Simulation summary

Pt2Co3In3 (space group P-62m) | DFT-PBEsol | volume: 16.1 Å³ per atom
CaLa2RhO6 (space group R-3), -0.75% biaxial strain in the (0001) plane | OFR2 | spin polarisation near the Fermi level: -92.23 % | largest spin moment on one atom: 0.606 μB
V2FeNi3 (space group P4/mmm) | DFT-PBEsol | bulk modulus: 221 GPa
SrCaAu2Pb2 (space group P-3m1), on the lattice of SrCaAu2Sn2 | DFT-r2SCAN | mean distance to the nearest neighbour: 2.967 Å | mean distance from the Pb site to its 3 nearest neighbours: 2.781 Å